RPBE at r²SCAN's lattice predicts that the Cd_{Ga}–B_{Ga} pair in α-GaN (charge -1, C1 symmetry, local vibrational mode: the 3rd highest of 7) (remark: may lie within the host's longitudinal optical band) has an ω_harm of 750 1/cm.
binary-encounter-Bethe (BEB) theory on Hartree-Fock orbitals with an ωB97M-V threshold predicts that gaseous Te(NHMe)(NEtMe) (name: (ethylmethylamido)(methylamido)tellurium) (remark: this method missed its lab check) has a total electron-impact ionization cross section at the peak of 20.2 Å².
DFT (r2SCAN) gives the Mg_{Si} defect in 4H-SiC (4H polytype, charge -1, nearly C3v symmetry, local vibrational mode: the 4th highest of 4, mostly of atoms other than the defect's Mg, in a phonon gap) a mode KE fraction on one C (2.15 Å from defect Mg) of 0.60, a largest single-atom fractional contribution to the kinetic energy of the mode among 3 nearby silicon atoms of 0.08, a fraction of the mode's kinetic energy on a nearby Si atom (2nd largest contribution among 3 such atoms) of 0.07, a normalised kinetic energy distribution (KED) weight of the Si atom contributing 3rd most to the mode out of 3 nearby of 0.07 and a fraction of the mode's kinetic energy localized on the defect's Mg atom of 0.03.
r²SCAN ΔSCF on r²SCAN+rVV10 geometries predicts that a C atom (in a molecule with no bond to the surface; bonded to O and Mo; one of 6 alike) of intact adsorbed Mo(CO)6 on OH-terminated amorphous HfO2 (6.7 OH nm⁻²) (surface coverage 0.84 nm⁻²) (remark: not checked against measurements; one small patch, and a learned potential made the glass) has an initial-state part of the C 1s shift (relative to C bonded to O and Mo in gaseous hexacarbonylmolybdenum) of 0.04 eV.
rev-vdW-DF2//r²SCAN+rVV10 predicts that the removal of one surface atom as Rh(g) on Br-adsorbed Rh(111) (θ = 1.3 Br/nm², initially adsorbate-free surface) (periodic surface cell, 0.75 nm² in area) (remark: not checked against measurements; an upper bound; its electronic state is in doubt; r2SCAN+rVV10's magnetism here may be an artefact) has a lowest removal energy found among the sites, with any ligands supplied by the surface of 7.32 eV.
r²SCAN ΔSCF on r²SCAN+rVV10 geometries gives an O atom (in C5H7O2; bonded to C, and to 2 Zr of the surface) of reacted acetylacetone (enol) (split into C5H7O2 (on Zr) and H (on O)) on ZrO2(001) (monoclinic, clean surface) (surface coverage 0.93 nm⁻²) (remark: its lab check passed, but had no case like this; the surface is metastable, as it has a lower form; other products may be lower) an O 1s core-level binding energy (CLBE, from the surface's pre-adsorption vacuum level, aligned to one measured peak) of 537.94 eV, an oxygen 1s core-electron binding energy shift (ΔCEBE) from the same level in the substrate of 2.26 eV, an initial-state contribution to the substrate-referenced oxygen 1s binding-energy shift of 1.50 eV and a ΔBE_final(O 1s) vs. substrate peak of 0.76 eV.
PBEsol on HSE06 geometries predicts that Al on Zr's site next to Ta on Hf's site in HfZrO4 (space group Pc) (polar orthorhombic phase, Hf and Zr in alternate (001) planes, charge -1, spin 1/2, about C1 symmetry, nucleus: Hf with 7 O at 2.09 to 2.32 Å, 3.42 Å from the atom with the most spin) has a N↑ − N↓ in the atom's Voronoi cell of 0.018 electrons.
r²SCAN+rVV10 predicts that La-substituted polar orthorhombic ZrO2 with La on 6.25% of cation sites and 1.56% of the O sites vacant to compensate it (film orientation (001), biaxial strain +2%, one Zr30La2O63 SQS, switching path: uniform, via Pbcm, oxygen through the cation planes) (remark: this method missed its lab check; real films switch at far lower fields) has an ideal coercive field from the steepest point of the switching energy profile, forward of 13.9 MV/cm and an intrinsic coercive field from the maximum slope of the switching path, backward of 13.5 MV/cm.
r²SCAN with HSE06 band edges predicts that the Ta_{Al} defect in ordered In0.25Al0.75As (space group P-43m, no. 215) (ordered alloy) has a 0–0 transition energy for electron capture starting from charge state +1 of 1.09 eV, a reorganisation energy λ for electron capture by a centre of charge +1 of 0.10 eV and a photoluminescence linewidth at 300 K for recombination of a conduction-band electron with the defect in charge state +1 of 0.17 eV.
rev-vdW-DF2 on r²SCAN+rVV10 geometries gives the reaction La-O + NH3 → La-NH2 + H-O of one molecule with one La-O bond in amorphous La2Si2O7 network (one typical reaction site, bond length 2.43 Å, first shell of the attacked La: 8 O, of the leaving O: 1 Si and 2 La at 108° and 157° to the bond) (remark: the same calculation in r2SCAN+rVV10 missed its lab check on reaction energies; a learned potential made the glass; other bonds change too; the search is unsure in glasses with a metal; includes a lasting rearrangement of the glass) a reaction energy ΔE referenced to the isolated molecule and the bare glass, negative if favorable of 1.08 eV.
HSE06 + one-dimensional multiphonon theory predicts that the H_{i}–Hf_{Al} pair in corundum (Al2O3) (net spin moment: 0 μB for charge +2, 1 μB for charge +1, metastable defect configuration for charge +1) (remark: one charge is never the lowest (negative U); the pair isn't bound at some charges; from an extrapolated curve; such values missed their lab check badly, and real capture can be far faster) has a direct multiphonon electron capture cross-section at 300 K, charge state +2 of 4.7e-14 cm², a direct multiphonon electron capture cross-section at 150 K, charge state +2 of 9.1e-14 cm², a direct multiphonon electron capture cross-section at 450 K, charge state +2 of 3.2e-14 cm², a nonradiative electron capture coefficient at 300 K, direct multiphonon emission, for a center initially in charge state +2 of 8.8e-07 cm³/s and a thermal activation energy of σ_n near 300 K, electron capture at q = +2 of -0.02 eV.
LAK on r²SCAN geometries predicts that an H atom (neighbours In at 1.88 Å (which has 4 O), In at 2.04 Å (5 O); nearest O at 2.52 and 2.69 Å) at an O vacancy holding two H (charge +2; as one H on metal and a hydroxyl; the missing O was bonded to 3 In; nearest metals In at 2.2 Å, In at 2.3 Å, In at 2.4 Å, In at 3.2 Å and In at 3.2 Å) in amorphous form of In2O3 (remark: such values missed their lab check, which had only other elements; a learned potential made the glass) has a ²H quadrupole coupling C_Q (eQV_zz/h) of 0.048 MHz and an electric-field-gradient (EFG) asymmetry η of 0.31.
PBE0-D3(BJ)/SMD//B3LYP-D4 with no outer waters predicts that the aqueous conversion of [Ru(C2H3O2)2(OH)(H2O)3] (octahedral, doublet, ligand bound by 2 carboxyl O) to [Ru(C2H3O2)2(OH)(H2O)] (octahedral, doublet, ligand bound by 4 carboxyl O) (balanced by liquid water; ligand, in any protonation state: acetate) (remark: not checked against measurements) has a ΔG⦵ at 25 °C of 19.7 kJ/mol.
r²SCAN+rVV10 on r²SCAN geometries predicts that Sn interstitial in a-ZrO2 (charge state +4, E_F at midgap, averaged over the lowest-energy site of each cell) (remark: not checked against measurements; a learned potential made the glass) has a solution energy relative to bulk Sn of -0.64 eV and an E_sol (ref. free Sn atom) of -4.03 eV.
DFT (PBEsol) predicts that the Mn cluster of 2 atoms on β-Si3N4(10-10) carrying 4.5 NH2/nm² and 4.5 NH/nm² (best structure from the search, no reaction with the substrate) (remark: the same calculation in r2SCAN+rVV10 missed its lab check) has an energy gain per atom on clustering of isolated adatoms (positive if clustering is favorable) of 0.51 eV, a detachment energy of one atom to an isolated adatom of 1.02 eV and an energy released per atom on forming the adsorbed cluster from free gas-phase atoms (positive if exothermic) of 1.19 eV.
LAK on r²SCAN geometries predicts that an O atom (bonded to 4 Zn; 2.91 Å from the defect) at interstitial H (charge -1; as H on metal; nearest metals Zn at 1.7 Å, Zn at 1.8 Å, Zn at 2.3 Å, Zn at 2.4 Å and Zn at 2.7 Å) in amorphous oxide of Ga and Zn in the atomic ratio 1:1 (remark: such values missed their lab check; a learned potential made the glass; usually not the lowest form at this charge; includes a lasting rearrangement of the glass) has a ¹⁷O NMR quadrupolar coupling parameter C_Q of 1.90 MHz.